DFT results

| Compound | Space group | Case | Method | Result | measured |
|---|---|---|---|---|---|
| cubic ZrPtGe | F-43m, No. 216 | zirconium-site tantalum (Ta_Zr), 1 in 8 | GGA-PBEsol | length of lattice vector a 6.119 Å; average distance from the impurity site to the 4 nearest atoms 2.573 Å; change in average atomic volume -0.678 % | - |
| 2H-stannic sulfide | P-3m1, No. 164 | two-dimensional structure, 4 layers | PBE+D3(BJ) | ionization potential (IP) 6.62 eV | SnS2 (P-3m1): ionisation energy 6.44 eV (single crystal, 300 K, slight surface contamination, possible band bending, XPS) |